- CaTiTeO6 [#163]: r2SCAN bulk modulus 111 GPa
- TiCoIrPt [#47]: r2SCAN bulk modulus 242 GPa
- Pd2Pt7 [#162]: r2SCAN bulk modulus 245 GPa
- SrFeNiP2 [#119]: r2SCAN bulk modulus 79 GPa